r2SCAN+U+rVV10 run on CsTl2Mn3Cl9 (R-3m, #166) finished: formation energy from the elements = -1.63 eV/atom
DFT-r2SCAN run on Ta3Nb2W (Imma, #74) finished: formation energy from the elements = -0.03 eV/atom
r2SCAN+rVV10 run on C14H17F2NO4 (P-1, #2) finished: formation energy from the elements = -0.39 eV/atom
DFT-r2SCAN run on Zr2VMn3 (P63/mmc, #194) finished: formation energy from the elements = -0.16 eV/atom
DFT-r2SCAN run on LiAgAl2Se4 (I-4) finished: formation energy from the elements = -1.00 eV/atom
DFT-r2SCAN run on BaCu2S2 (P-3m1, #164) finished: formation energy from the elements = -1.04 eV/atom
DFT-r2SCAN run on Sc4MgZnAl2 (R-3m) finished: formation energy from the elements = -0.38 eV/atom
DFT-r2SCAN run on MnCoRuGa (F-43m, #216) finished: formation energy from the elements = -0.27 eV/atom
DFT-r2SCAN run on ErAgSn (P63mc, #186) finished: formation energy from the elements = -0.64 eV/atom
r2SCAN+rVV10 run on Ba2ICl3 (P-4m2, #115) finished: formation energy from the elements = -2.72 eV/atom
DFT-r2SCAN run on Dy4RhCd (F-43m, #216) finished: formation energy from the elements = -0.55 eV/atom
DFT-r2SCAN run on TiRuSi (Ima2, #46) finished: formation energy from the elements = -0.92 eV/atom
r2SCAN+rVV10 run on Sc3In2Te6 (C2/m, #12) finished: formation energy from the elements = -1.06 eV/atom
DFT-r2SCAN run on Mg4In3Ga3 (I-43d) finished: formation energy from the elements = -0.04 eV/atom
DFT-r2SCAN run on LaTeF (P-6m2, #187) finished: formation energy from the elements = -3.07 eV/atom
r2SCAN+rVV10 run on La6SbP2S3 (C2/m) finished: formation energy from the elements = -2.10 eV/atom